crystal & system & theory & remark & pressure derivative of the migration barrier, dE_m/dP [Å^3] & strain derivative of the migration barrier for biaxial strain in the (001) plane (tensile positive) [meV/%] & minimum strain derivative of the migration barrier over orientations, uniaxial stress along [100] (tensile strain positive) [meV/%] & (∂E$_{m}$/∂ε)_max over orientations, uniaxial stress along [100], tension positive [meV/%] \\
\hline
hafnon (HfSiO$_{4}$) & C hopping between interstitial positions, path: the lowest for long-range travel along one line, charge +4 & PBEsol & a rival form or path lies close; not checked against measurements & 0.5 & -5 & -89 & 85 \\